| compound | space group | method | result |
|---|---|---|---|
| Am2OCl8 | Immm, No. 71 | r2SCAN+rVV10 | C44 3.1 GPa; C55 4.4 GPa; C66 1.3 GPa |
| Cs3Cu2MnCl9 | P-3m1 | r2SCAN+U+rVV10 | average Bader volume per Cs atom 32.1 Å^3; average Bader volume per Cu atom 11.1 Å^3; average Bader volume per Mn atom 10.5 Å^3; average Bader volume per Cl atom 26.2 Å^3 |
| MoMnMg2O6 | P1, No. 1 | DFT-HSE06 | max. abs. magnetic moment per Mn atom (within atomic spheres) 3.38 Bohr magnetons; max. abs. magnetic moment per Mo atom (within atomic spheres) 0.49 Bohr magnetons |
| C13H18O3 | P21 | r2SCAN+rVV10 | H–O nearest-neighbor distance 0.98 Å; C–H nearest-neighbor distance 1.08 Å; minimum C–C interatomic distance 1.39 Å; C–O nearest-neighbor distance 1.41 Å |